combined attack by HF(aq) and H3O⁺(aq) on the SiON model cluster Si(NH2)3-OSiH3 with rupture of the Si–O bond (microsolvated by 3 additional H2O, c(preassociated etchant) = 1 mol/L, associative path) was studied in ωB97M-V/SMD//B3LYP-D4 (remark: this method missed its lab check), where its relative electronic energy of the pre-reactive complex (separated reactants set to zero) equals -97.5 kJ/mol, its relative electronic energy of TS1 (Si–F formation and 2 H transfers, separated reactants taken as zero) equals -89.1 kJ/mol, its electronic energy of adduct IM1 with respect to the separated reactants equals -139.5 kJ/mol, its electronic energy of TS2 (2 H transfers) relative to the separated reactants equals -136.6 kJ/mol, its electronic energy of the adduct intermediate IM2 with respect to the separated reactants equals -198.4 kJ/mol and its electronic energy of the third transition state (formation of the Si–O bond) with respect to the isolated reactants equals -166.6 kJ/mol. Within ωB97M-V/SMD//B3LYP-D4, silicon–fluorine bond cleavage by NH3 in aqueous media on a halogen-etched silicon surface modeled as a Si(SiH3)3–F cluster (3 added explicit waters, c(etchant) = 1 mol/L, along the associative path) (remark: this method missed its lab check) is found to have a relative electronic energy of the pre-reactive complex (separated reactants set to zero) of -36.3 kJ/mol, a relative electronic energy of TS1 (Si–N bond forming, separated reactants = 0) of -15.3 kJ/mol, an E_el(adduct intermediate) − E_el(separated reactants) of -44.2 kJ/mol, an E_el(TS2, Si–F cleavage) − E_el(separated reactants) of 4.8 kJ/mol and an electronic energy ΔE of the product complex referenced to the free reactants of -5.0 kJ/mol. Within ωB97M-V/SMD//B3LYP-D4, the aqueous cleavage of the Ga-As bond of Ga(OH)2(H2O)-AsH2 (a cluster model of GaAs) by OH⁻ (3 further explicit waters, etchant at 1 mol/L, hydrolysis) (remark: this method missed its lab check; includes the metal's uptake of water; the metal may hold too few waters) is found to have a relative electronic energy of the pre-reactive complex (separated reactants set to zero) of -129.9 kJ/mol, an electronic energy of the first transition state relative to the separated reactants (Ga-O forms and Ga-As breaks) of -40.9 kJ/mol, an electronic energy of the intermediate relative to the separated reactants (with the bond broken and no new group other than water on the metal) of -51.0 kJ/mol, a ΔE(TS2, H transfer) relative to separated reactants of -38.6 kJ/mol and an electronic energy ΔE of the product complex referenced to the free reactants of -115.9 kJ/mol. the Si-N bond-breaking reaction of the SiON model cluster Si(NHSiH3)(OSiH3)(OH)-NHSiH3 by acid hydrolysis with H3O⁺ as the aqueous etchant (3 added explicit waters, c(etchant) = 1 mol/L, along the associative path) was studied in ωB97M-V/SMD//B3LYP-D4 (remark: this method missed its lab check), where its relative electronic energy of the pre-reactive complex (separated reactants set to zero) equals -44.0 kJ/mol, its relative electronic energy of TS1 (Si–O bond forming, separated reactants = 0) equals -32.1 kJ/mol, its electronic energy of adduct IM1 with respect to the separated reactants equals -55.6 kJ/mol, its ΔE(TS2, H transfer) relative to separated reactants equals -37.4 kJ/mol, its electronic energy of the adduct intermediate IM2 with respect to the separated reactants equals -41.4 kJ/mol and its electronic energy of the third saddle point (H transfer) relative to the separated-reactant limit equals -33.2 kJ/mol. the aqueous oxidation of the Si-Si bond of Si(OH)F-Si on an edge of a ten-atom cage cut from silicon and capped with H, as on a (100) face (a cluster model of silicon) by peracetic acid (3 further explicit waters, etchant at 1 mol/L, multistep oxidation) was studied in ωB97M-V/SMD//B3LYP-D4 (remark: this method missed its lab check), where its relative electronic energy of the pre-reactive complex (separated reactants set to zero) equals -45.4 kJ/mol, its TS1 electronic energy relative to infinitely separated reactants (Si-O bond forming, H transferring) equals -18.3 kJ/mol, its E_el(adduct intermediate) − E_el(separated reactants) equals -31.5 kJ/mol, its electronic energy of the second transition state relative to the separated reactants (Si-O forms, Si-Si breaks, O-O breaks and H transfer) equals 7.1 kJ/mol and its electronic energy ΔE of the product complex referenced to the free reactants equals -569.4 kJ/mol. the aqueous cleavage of the Ta-N bond of TaO(OH)2-NHTaO(OH)2 (a cluster model of the oxidised surface of a nitride of Ta) by H2O2 (keeping its O-O bond) (3 further explicit waters, etchant at 1 mol/L, a path on which the metal first binds the new group) was studied in ωB97M-V/SMD//B3LYP-D4 (remark: this method missed its lab check; includes the metal's uptake of water; the metal may hold too few waters; forms with a further bridge, which can be much lower, were left out), where its relative electronic energy of the pre-reactive complex (separated reactants set to zero) equals -158.0 kJ/mol, its relative electronic energy of TS1 (Ta–O bond forming, separated reactants = 0) equals -155.5 kJ/mol, its E_el(INT1, bond intact, new non-water group on the metal) − E_el(separated reactants) equals -168.9 kJ/mol, its electronic energy of TS2 (2 H transfers) relative to the separated reactants equals -152.0 kJ/mol, its ΔE_el of INT2 vs. separated reactants (scissile bond intact, new non-aqua ligand on the metal) equals -167.8 kJ/mol and its electronic energy ΔE of the product complex referenced to the free reactants equals -200.2 kJ/mol. Within ωB97M-V/SMD//B3LYP-D4, the aqueous-phase peracetic acid oxidation of the Ge-Si bond in a Ge(SiH3)(OH)2-SiH3 cluster representing SiGe (3 additional explicit water molecules, 1 M etchant, stepwise oxidation) (remark: this method missed its lab check) is found to have a relative electronic energy of the pre-reactive complex (separated reactants set to zero) of -45.4 kJ/mol, a relative electronic energy of TS1 (Ge–O formation and 3 H transfers, separated reactants taken as zero) of 11.5 kJ/mol, an electronic energy of adduct IM1 with respect to the separated reactants of -41.3 kJ/mol, an electronic energy of the second transition state relative to the separated reactants (Si-O forms and Ge-O breaks) of 8.9 kJ/mol, an electronic energy of the second intermediate relative to the separated reactants (with the bond whole) of -3.1 kJ/mol and an electronic energy of the third transition state relative to the separated reactants (Ge-O forms, Ge-Si breaks, O-O breaks and 2 H transfers) of 2.2 kJ/mol. Within ωB97M-V/SMD//B3LYP-D4, the reaction of the OH⁻ anion with Si(OH)3–OSi(OH)3 (model compound for SiO2) that cleaves the Si–O linkage in water (6 added explicit waters, c(etchant) = 1 mol/L, along the associative path) (remark: this method missed its lab check) is found to have a relative electronic energy of the pre-reactive complex (separated reactants set to zero) of -116.1 kJ/mol, a relative electronic energy of TS1 (Si–O bond forming, separated reactants = 0) of -63.4 kJ/mol, an electronic energy of adduct IM1 with respect to the separated reactants of -66.2 kJ/mol, an electronic energy of TS2 (2 H transfers) relative to the separated reactants of -49.8 kJ/mol, an electronic energy of the adduct intermediate IM2 with respect to the separated reactants of -102.7 kJ/mol and an electronic energy of TS3 (Si-O bond cleavage) relative to the separated reactants of -76.3 kJ/mol. the cleavage of the Ge-N bond by aqueous F⁻ in the Ge(OH)3-NHGe(OH)3 cluster model of an oxidized Ge nitride surface (3 added explicit waters, c(etchant) = 1 mol/L, along the associative path) was studied in ωB97M-V/SMD//B3LYP-D4 (remark: this method missed its lab check), where its relative electronic energy of the pre-reactive complex (separated reactants set to zero) equals -72.8 kJ/mol, its relative electronic energy of TS1 (Ge–F bond forming, separated reactants = 0) equals -62.7 kJ/mol, its electronic energy of adduct IM1 with respect to the separated reactants equals -79.8 kJ/mol, its ΔE(TS2, H transfer) relative to separated reactants equals -26.3 kJ/mol, its electronic energy of the adduct intermediate IM2 with respect to the separated reactants equals -79.6 kJ/mol and its electronic energy of the third saddle point (H transfer) relative to the separated-reactant limit equals -61.5 kJ/mol. the reaction of the HF2⁻ anion with Si(NH2)3–NHCH3 (model compound for SiCN) that cleaves the Si–N linkage in water (3 added explicit waters, c(etchant) = 1 mol/L, along the associative path) was studied in ωB97M-V/SMD//B3LYP-D4 (remark: this method missed its lab check), where its relative electronic energy of the pre-reactive complex (separated reactants set to zero) equals -65.8 kJ/mol, its relative electronic energy of TS1 (Si–F bond forming, separated reactants = 0) equals -52.6 kJ/mol, its E_el(adduct intermediate) − E_el(separated reactants) equals -113.1 kJ/mol, its E_el(TS2, Si–N cleavage) − E_el(separated reactants) equals -81.0 kJ/mol and its electronic energy ΔE of the product complex referenced to the free reactants equals -127.9 kJ/mol. Within ωB97M-V/SMD//B3LYP-D4, the aqueous cleavage of the Si-H bond of Si-H on the dimer of a nine-atom cage cut from Si(100) and capped with H (a cluster model of silicon) by HF (3 additional explicit water molecules, 1 M etchant, direct pathway without adduct formation) (remark: this method missed its lab check) is found to have a relative electronic energy of the pre-reactive complex (separated reactants set to zero) of -20.9 kJ/mol, an electronic energy of the transition state relative to the separated reactants (Si-F forms, Si-H breaks and 3 H transfers) of 83.1 kJ/mol and an electronic energy ΔE of the product complex referenced to the free reactants of -46.0 kJ/mol. the attack of OH⁻ on Si(CH2SiH3)(OH)2-CH2SiH3 (a cluster representing SiC or SiCO) with Si–C cleavage in water (3 added explicit waters, c(etchant) = 1 mol/L, along the associative path) was studied in ωB97M-V/SMD//B3LYP-D4 (remark: this method missed its lab check), where its relative electronic energy of the pre-reactive complex (separated reactants set to zero) equals -78.3 kJ/mol, its relative electronic energy of TS1 (Si–O bond forming, separated reactants = 0) equals -21.2 kJ/mol, its E_el(adduct intermediate) − E_el(separated reactants) equals -38.4 kJ/mol, its electronic energy of the second transition state (Si–C bond breaking with hydrogen transfer) with respect to the isolated reactants equals 28.6 kJ/mol and its electronic energy ΔE of the product complex referenced to the free reactants equals -153.7 kJ/mol.